Computed values

At the DFT-r2SCAN level, NbVAs [Pnma] shows a shear modulus of 91.3 GPa, an E of 238 GPa, a Poisson's ratio ν of 0.30, a ρ of 7.98 g cm⁻³, a bulk modulus of 201 GPa and an A^U of 0.62.